hybrid DFT (HSE06) predicts that Mn12O17F7 (P1) has a theoretical band gap Eg of 0.7 eV.